Computed values

HSE06 at r2SCAN's lattice predicts that N on a lattice site (NSi) in silicon (Si) (defect charge +1, local symmetry Td) has a ⟨d(N–Si)⟩ (defect N, 4 neighbors, 64-site cell, 1 k-point) of 2.033 angstrom.